First-principles data

a-In–Ga–Zn–O with cation ratio In:Ga:Zn = 5:1:6, O atom (bonded to 1 In and 3 Zn; 3.11 Å from the defect) at an O vacancy holding one H (charge +1; as H on metal; the missing O was bonded to 2 In and 2 Zn; nearest metals Zn at 2.0 Å, In at 2.3 Å, Zn at 2.4 Å, In at 2.5 Å and Zn at 2.9 Å) by r²SCAN (remark: such values missed their lab check; a learned potential made the glass) → ¹⁷O C_Q 1.94 MHz, η$_Q$ 0.82
amorphous In-Ga-Zn oxide (In:Ga:Zn = 1:1:2), O atom (bonded to 2 In, 1 Ga and 1 Zn at 1.81 to 2.35 Å), defect-free, quenched sample 4 by HSE06 on r2SCAN geometries (remark: such values missed their lab check; a learned potential made the glass) → ¹⁷O C_Q -3.79 MHz
low-density amorphous InGaZnO$_4$ (5.53 g/cm³), O atom (neighbours Ga at 1.85 Å (which has 4 O), Ga at 1.87 Å (4 O), In at 2.21 Å (5 O); 2.94 Å from the defect) at an O vacancy (charge 0; the missing O was bonded to 2 In and 1 Ga; nearest metals Ga at 1.8 Å, In at 1.8 Å, In at 2.7 Å, Ga at 2.9 Å and Zn at 3.3 Å) by HSE06 on r2SCAN geometries (remark: such values missed their lab check; a learned potential made the glass) → ¹⁷O C_Q 5.09 MHz, η$_Q$ 0.68
amorphous indium zinc oxide with an atomic In:Zn ratio of 1:2, O atom (bonded to 2 In and 2 Zn at 1.94 to 2.20 Å), pristine structure from quench run 2 by HSE06 on r2SCAN geometries (remark: such values missed their lab check; a learned potential made the glass; the sign means little, as η is near 1) → ¹⁷O C_Q -1.40 MHz
a-In–Ga–Zn–O with cation ratio In:Ga:Zn = 2:2:1, O atom (bonded to 2 In and 1 Ga; 3.93 Å from the defect) at interstitial H (charge +1; as a hydroxyl; nearest metals Ga at 2.3 Å, Ga at 2.4 Å, Ga at 2.6 Å, Zn at 2.7 Å and In at 2.7 Å) by r²SCAN (remark: such values missed their lab check; a learned potential made the glass) → ¹⁷O C_Q 5.58 MHz, η$_Q$ 0.83
amorphous indium gallium oxide with an atomic In:Ga ratio of 2:1, O atom (bonded to 3 In and 1 Ga; 2.15 Å from the defect) at an O vacancy (charge 0; the missing O was bonded to 1 In and 2 Ga; nearest metals In at 1.7 Å, Ga at 1.8 Å, Ga at 2.5 Å, Ga at 3.3 Å and In at 3.4 Å) by LAK on r2SCAN geometries (remark: such values missed their lab check; a learned potential made the glass; includes a lasting rearrangement of the glass; the sign means little, as η is near 1) → ¹⁷O C_Q -2.63 MHz
a-In–Ga–Zn–O with cation ratio In:Ga:Zn = 4:1:1, O atom (bonded to 2 In and 1 Ga; 2.76 Å from the defect) at an O vacancy holding two H (charge 0; as two H on metals; the missing O was bonded to 3 In and 1 Ga; nearest metals In at 2.2 Å, In at 2.2 Å, In at 2.2 Å, Ga at 2.3 Å and In at 3.1 Å) by HSE06 on r2SCAN geometries (remark: such values missed their lab check; a learned potential made the glass) → ¹⁷O C_Q 4.92 MHz
a-In–Ga–Zn–O with cation ratio In:Ga:Zn = 3:1:2, O atom (bonded to 3 In and 1 Zn at 1.95 to 2.26 Å), pristine structure from quench run 2 by r²SCAN (remark: such values missed their lab check; a learned potential made the glass) → ¹⁷O C_Q 2.74 MHz, η$_Q$ 0.43
amorphous gallium zinc oxide with an atomic Ga:Zn ratio of 5:1, O atom (bonded to 1 Ga and 3 Zn; 3.81 Å from the defect) at interstitial H (charge -1; as H on metal; nearest metals Ga at 1.6 Å, Ga at 2.4 Å, Ga at 2.9 Å, Ga at 3.0 Å and Zn at 3.1 Å) by LAK on r2SCAN geometries (remark: such values missed their lab check; a learned potential made the glass; usually not the lowest form at this charge) → ¹⁷O C_Q 2.79 MHz
amorphous In-Zn oxide (In:Zn = 2:1), O atom (bonded to 3 In and 1 Zn at 1.97 to 2.27 Å), defect-free, quenched sample 2 by LAK on r2SCAN geometries (remark: such values missed their lab check; a learned potential made the glass; the sign means little, as η is near 1) → ¹⁷O C_Q -2.18 MHz
amorphous In-Ga-Zn oxide (In:Ga:Zn = 1:3:6), O atom (bonded to 2 Ga and 1 Zn; 3.13 Å from the defect) at an O vacancy holding one H (charge -1; as H on metal; the missing O was bonded to 1 Ga and 3 Zn; nearest metals Ga at 1.7 Å, Zn at 2.0 Å, Zn at 2.7 Å, Zn at 3.1 Å and Zn at 3.2 Å) by r²SCAN (remark: such values missed their lab check; a learned potential made the glass; it may ionize in a larger cell; metals trap two of the electrons, and in HSE06 such forms are almost never as stable as charge +1) → ¹⁷O C_Q 5.90 MHz, η$_Q$ 0.71
a-In–Ga–Zn–O with cation ratio In:Ga:Zn = 2:1:1, O atom (bonded to 1 In, 2 Ga and 1 Zn; to 2 Ga and 1 Zn without the defect; 3.95 Å from the defect) at an O vacancy holding two H (charge 0; as two H on metals; the missing O was bonded to 4 In; nearest metals In at 1.9 Å, In at 2.4 Å, In at 2.6 Å, In at 3.5 Å and In at 3.6 Å) by LAK on r2SCAN geometries (remark: such values missed their lab check; a learned potential made the glass; includes a lasting rearrangement of the glass) → ¹⁷O C_Q 2.53 MHz
amorphous indium gallium oxide with an atomic In:Ga ratio of 1:2, O atom (bonded to 2 In and 1 Ga; 3.25 Å from the defect) at an O vacancy (charge +2; the missing O was bonded to 4 In; nearest metals In at 2.0 Å, In at 2.2 Å, In at 2.5 Å, Ga at 3.2 Å and In at 3.5 Å) by r²SCAN (remark: such values missed their lab check; a learned potential made the glass; includes a lasting rearrangement of the glass) → ¹⁷O C_Q 5.29 MHz, η$_Q$ 0.48
amorphous Ga2O3, O atom (bonded to 3 Ga; 3.44 Å from the defect) at an O vacancy (charge +2; the missing O was bonded to 3 Ga; nearest metals Ga at 2.1 Å, Ga at 2.1 Å, Ga at 2.3 Å, Ga at 2.7 Å and Ga at 3.1 Å) by r²SCAN (remark: such values missed their lab check; a learned potential made the glass) → ¹⁷O C_Q 6.08 MHz, η$_Q$ 0.46
a-In–Ga–Zn–O with cation ratio In:Ga:Zn = 4:2:3, O atom (bonded to 2 In, 1 Ga and 1 Zn; 3.96 Å from the defect) at an O vacancy holding one H (charge +1; as H on metal; the missing O was bonded to 2 In and 1 Zn; nearest metals In at 2.0 Å, Zn at 2.1 Å, In at 2.1 Å, Ga at 3.5 Å and In at 3.5 Å) by LAK on r2SCAN geometries (remark: such values missed their lab check; a learned potential made the glass) → ¹⁷O C_Q -1.79 MHz
a-In$_2$O$_3$, O atom (bonded to 5 In; 2.94 Å from the defect) at an O vacancy holding one H (charge +1; as H on metal; the missing O was bonded to 3 In; nearest metals In at 1.9 Å, In at 2.0 Å, In at 2.9 Å, In at 3.6 Å and In at 3.7 Å) by r²SCAN (remark: such values missed their lab check; a learned potential made the glass) → ¹⁷O C_Q -1.54 MHz, η$_Q$ 0.84
a-In–Ga–Zn–O with cation ratio In:Ga:Zn = 10:1:1, O atom (bonded to 3 In and 1 Zn; 3.44 Å from the defect) at interstitial H (charge -1; as a hydroxyl; nearest metals In at 2.5 Å, In at 2.6 Å, In at 2.8 Å, In at 2.8 Å and Zn at 3.4 Å) by HSE06 on r2SCAN geometries (remark: such values missed their lab check; a learned potential made the glass; it may ionize in a larger cell; metals trap two of the electrons, and in HSE06 such forms are almost never as stable as charge +1) → ¹⁷O C_Q -3.04 MHz
amorphous indium zinc oxide with an atomic In:Zn ratio of 1:1, O atom (bonded to 2 In and 2 Zn; 3.30 Å from the defect) at an O vacancy holding one H (charge +1; as H on metal; the missing O was bonded to 1 In and 3 Zn; nearest metals Zn at 1.9 Å, Zn at 2.0 Å, Zn at 2.1 Å, Zn at 2.7 Å and In at 3.0 Å) by LAK on r2SCAN geometries (remark: such values missed their lab check; a learned potential made the glass; includes a lasting rearrangement of the glass) → ¹⁷O C_Q 2.25 MHz